DFT results

Calculations on a-Sn9Ge50Sb9Te32 (at.%) with r2SCAN+rVV10 (remark: a learned potential made the glass) yield a mass density (ρ) of 5.635 g/cm3, an E of 41.4 GPa, an average atomic coordination of 3.31, a mean bond distance of 2.673 angstrom and an E_form of 0.0632 eV/atom.

With r2SCAN+rVV10, we obtain for a-Si0.75B0.15Al0.1O0.768N0.738 (remark: a learned potential made the glass) a mass density (ρ) of 2.618 g/cm3, an E of 147 GPa, an average cation coordination number of 3.83, a mean bond distance of 1.672 angstrom and an E_form of -1.91 eV/atom.

Calculations on amorphous Hf52La25Nb23 oxide with r2SCAN+rVV10 (remark: a learned potential made the glass) yield a mass density (ρ) of 7.324 g/cm3, an E of 101 GPa, an average cation coordination number of 6.45, a mean bond distance of 2.202 angstrom and an E_form of -3.54 eV/atom.

Calculations on W50Co11B39 metallic glass (at.%) with r2SCAN meta-GGA (remark: a learned potential made the glass) yield a mass density (ρ) of 14.83 g/cm3, an average atomic coordination of 11.3, a mean bond distance of 2.529 angstrom and an E_form of 0.0188 eV/atom.